Task: estimate the r2SCAN result for the (100) surface plane of Be₈BCl₃F₁₆ in Imm2 (remark: perhaps lowered by a distortion).
Answer: surface energy σ 0.51 J m-2

Q: What does r2SCAN give for the (21-34) surface of Sr4Ti3GeO12 in R-3m?
A: The surface energy σ is 1.48 J m-2.

Task: estimate the r²SCAN+rVV10 result for the (130) surface plane of Tl₄TiO₄ in I4̄.
Answer: surface energy σ 0.28 J m-2

Task: estimate the r2SCAN result for the (331) surface of Dy2Ge2O7 in Fd-3m (remark: may be polar).
Answer: surface energy σ 1.59 J m-2

Task: estimate the r²SCAN+U result for the (001) surface plane of mcbirneyite (Cu₃V₂O₈).
Answer: surface energy σ 0.59 J m-2

Task: estimate the r2SCAN result for the (001) surface plane of Ba₂CdTi₂O₇ in P4̄2₁m.
Answer: surface energy σ 0.75 J m-2

Task: estimate the r²SCAN+rVV10 result for the (100) surface plane of Cs₈TlPb₈Br₂₃ in Cm (remark: perhaps lowered by a distortion).
Answer: surface energy σ 0.21 J m-2

Q: What does r2SCAN give for the (103) surface plane of Y₂RuIr in P4/mmm?
A: The surface energy σ is 1.79 J m-2.